Formula, Symmetry, System, Method, Remark, Result
zircon (ZrSiO₄), -, "complex formed by H at an interstitial site and H at an interstitial site, charge 0, atom: O with 1 Si at 1.63 Å and 2 Zr at 2.16 to 2.25 Å, 2.2 Å from the defect", r²SCAN ΔSCF, such values missed their lab check, O 1s core-level shift relative to the perfect crystal 0.14 eV; initial-state term of ΔE_B(O 1s) (defective minus perfect crystal) 0.18 eV; final-state contribution to the O 1s core-level shift relative to the perfect crystal -0.04 eV
model structure 3 for the SiO₂-on-Si(001) system, -, O atom (bonded to 2 Si at 1.63 to 1.66 Å with an angle of 130°; 3.4 Å from the defect's centre; 0.8 Å into the amorphous SiO2 from the interface) at a Si dangling bond (backed by three Si) (charge 0; spin moment 1 μB; 0.9 Å into the Si from the interface) in a stack, HSE06 ΔSCF, atoms' shifts narrowly missed their lab check; one small model of the interface; the mean of any spin-split line, O 1s CLS vs. the same atom with the defect absent 0.00 eV
ZnO, -, "complex formed by the Zn self-interstitial and substitutional Cu on the Zn site, charge +1, atom: O with 1 Cu at 1.84 Å and 4 Zn at 2.03 to 2.24 Å, 1.8 Å from the defect", HSE06 ΔSCF on r²SCAN geometries, such values missed their lab check, O 1s core-level shift relative to the perfect crystal 0.99 eV
amorphous indium gallium zinc oxide with an atomic ratio of In:Ga:Zn = 2:1:3, -, "O atom (of a hydroxyl; neighbours In at 2.17 Å (which has 6 O), In at 2.28 Å (6 O), In at 2.46 Å (4 O); H at 1.051 Å; 1.05 Å from the defect) at interstitial H (charge -1; as a hydroxyl; nearest metals Zn at 2.4 Å, Zn at 2.5 Å, In at 2.6 Å, In at 2.6 Å and In at 2.7 Å)", LAK ΔSCF on r²SCAN geometries, "a learned potential made the glass; metals trap two of the electrons, and in HSE06 such forms are almost never as stable as charge +1; includes a lasting rearrangement of the glass; without the cell's charged background, about 0.2 eV higher per unit of positive charge", O 1s binding energy relative to the average for oxygen in the defect-free film 0.51 eV
am-Ga₂O₃, -, "O atom (neighbours Ga at 1.76 Å (which has 4 O), Ga at 1.84 Å (4 O), Ga at 2.31 Å (5 O); 2.77 Å from the defect) at an O vacancy (charge +2; the missing O was bonded to 3 Ga; nearest metals Ga at 2.1 Å, Ga at 2.4 Å, Ga at 3.0 Å, Ga at 3.2 Å and Ga at 3.5 Å)", HSE06 ΔSCF on r²SCAN geometries, "not checked against measurements; a learned potential made the glass; the structure isn't a minimum in HSE06; includes a lasting rearrangement of the glass; without the cell's charged background, about 0.2 eV higher per unit of positive charge", O 1s binding energy relative to the average for oxygen in the defect-free film 0.02 eV
"InGaZnO₄ (amorphous, quench rate = 3 K/ps)", -, "O atom (neighbours Zn at 1.98 Å (which has 4 O), In at 2.13 Å (6 O), Ga at 2.18 Å (5 O), In at 2.20 Å (6 O)), undefected host, quenched structure no. 1", HSE06 ΔSCF on r²SCAN geometries, not checked against measurements; a learned potential made the glass, O 1s binding energy relative to the average for oxygen in the defect-free film -0.32 eV
α-cristobalite SiO2(101) with 4.9 single silanols per nm², -, "O atom (in C6H18N3O3Sn; bonded to H and O; donating an H bond to O) of the adsorbed product of the step O-Sn(NMe2)3* + O3 → O-Sn(NMe2)2(NMeCH2-OOOH)* (earlier: Sn(NMe2)4 binds at O-H and loses NMe2 as HNMe2), coverage 0.61 per nm²", HSE06 ΔSCF on r²SCAN+rVV10 geometries, "not checked against measurements; the product may have lower forms; less sure, as electrons probably drifted into a level that the hole pulls down", "BE(O 1s) − BE(O 1s, O bonded to O in O₃ gas) -2.25 eV"
Al₂SiO₅/GaN(0001), -, O atom (bonded to 2 Al at 1.67 to 1.68 Å with an angle of 150°; 3.3 Å into the amorphous Al2SiO5 from the interface at the Ga face (0001) of GaN) in a stack, PBEsol ΔSCF on HSE06 geometries, atoms' shifts narrowly missed their lab check; one small model of the interface, E_B − ⟨E_B⟩ for O 1s (average taken inside the amorphous Al₂SiO₅) -1.57 eV; initial-state O 1s CLS (vs. a-Al₂SiO₅ interior average) -1.30 eV; electronic relaxation contribution to the O 1s BE shift from the average over interior oxygen atoms of the amorphous Al₂SiO₅ -0.27 eV
α-Al₂O₃, R3̄c, "substitutional N on the O site, charge +3, atom: O with 1 N at 1.49 Å and 3 Al at 1.86 to 2.17 Å, 1.5 Å from the defect", PBEsol ΔSCF on r²SCAN geometries, such values missed their lab check, O 1s core-level shift relative to the perfect crystal 3.63 eV
amorphous indium gallium zinc oxide with an atomic ratio of In:Ga:Zn = 3:1:2, -, "O atom (neighbours Zn at 1.89 Å (which has 4 O), Zn at 1.91 Å (5 O), In at 2.10 Å (6 O); 3.59 Å from the defect) at an O vacancy holding one H (charge -1; as H on metal; the missing O was bonded to 3 In and 1 Zn; nearest metals In at 1.7 Å, In at 2.1 Å, In at 2.5 Å, In at 2.7 Å and Zn at 3.7 Å)", r²SCAN ΔSCF, "not checked against measurements; a learned potential made the glass; it may ionize in a larger cell; metals trap two of the electrons, and in HSE06 such forms are almost never as stable as charge +1; without the cell's charged background, about 0.2 eV higher per unit of positive charge", O 1s binding energy relative to the average for oxygen in the defect-free film -0.81 eV
TiN(001)/m-ZrO₂(010)/TiN(001) (+5.5 O/nm²), -, "O atom (bonded to 1 H at 1.02 Å, 1 Ti at 2.02 Å and 1 Zr at 2.06 Å; bonded to the added H; 2.0 Å into the monoclinic ZrO2(010) from the electrode's outer plane) at H on O's site (2.0 Å into the monoclinic ZrO2(010) from the electrode's outer plane) in a stack", LAK ΔSCF on r²SCAN geometries, atoms' shifts narrowly missed their lab check; one small model of the interface; includes a wider rearrangement of the stack; atoms move off their sites, O 1s CLS vs. the same atom with the defect absent 1.36 eV
TiN(001)/m-HfO₂(010)/TiN(001) (+3.7 O/nm²), -, O atom (bonded to 1 Ti at 1.95 Å and 2 Hf at 2.12 to 2.21 Å; 3.1 Å from the defect's centre; 2.1 Å into the monoclinic HfO2(010) from the electrode's outer plane) at C on N's site (in the electrode's outer plane) in a stack, LAK ΔSCF on r²SCAN geometries, atoms' shifts narrowly missed their lab check; one small model of the interface, O 1s CLS vs. the same atom with the defect absent -0.02 eV
HfO2/SiO2 on Si(001) (model 2), -, O atom (bonded to 2 Si at 1.61 Å with an angle of 131°; 2.9 Å into the amorphous SiO2 from the SiO2/HfO2 interface nearest the channel's lower face) in a stack, HSE06 ΔSCF, atoms' shifts narrowly missed their lab check; one small model of the interface, O 1s core-level shift (CLS) from the average BE inside the amorphous SiO₂ covering the channel's upper face -0.62 eV
amorphous indium gallium zinc oxide with an atomic ratio of In:Ga:Zn = 2:1:1, -, "O atom (neighbours Zn at 1.91 Å (which has 3 O), Zn at 1.97 Å (4 O), In at 2.15 Å (5 O), Zn at 2.19 Å (5 O)), undefected host, quenched structure no. 7", r²SCAN ΔSCF, not checked against measurements; a learned potential made the glass, O 1s binding energy relative to the average for oxygen in the defect-free film 0.19 eV
amorphous indium gallium zinc oxide with an atomic ratio of In:Ga:Zn = 2:2:1, -, "O atom (of a hydroxyl; neighbours In at 2.23 Å (which has 6 O), In at 2.25 Å (6 O); H at 0.986 Å; 0.99 Å from the defect) at interstitial H (charge -1; as a hydroxyl; nearest metals Ga at 2.3 Å, In at 2.6 Å, In at 2.7 Å, Ga at 2.7 Å and In at 2.9 Å)", r²SCAN ΔSCF, "a learned potential made the glass; the structure isn't a minimum in HSE06; metals trap two of the electrons, and in HSE06 such forms are almost never as stable as charge +1; without the cell's charged background, about 0.2 eV higher per unit of positive charge", O 1s binding energy relative to the average for oxygen in the defect-free film 0.11 eV
amorphous In-Ga mixed oxide with a molar In-to-Ga ratio of 1:5, -, "O atom (neighbours Ga at 1.89 Å (which has 5 O), In at 2.11 Å (6 O), In at 2.14 Å (5 O); 2.81 Å from the defect) at an O vacancy holding one H (charge -1; as H on metal; the missing O was bonded to 1 In and 2 Ga; nearest metals Ga at 1.9 Å, In at 2.0 Å, Ga at 2.4 Å, Ga at 3.4 Å and Ga at 3.6 Å)", LAK ΔSCF on r²SCAN geometries, "not checked against measurements; a learned potential made the glass; metals trap two of the electrons, and in HSE06 such forms are almost never as stable as charge +1; without the cell's charged background, about 0.2 eV higher per unit of positive charge", O 1s binding energy relative to the average for oxygen in the defect-free film -0.82 eV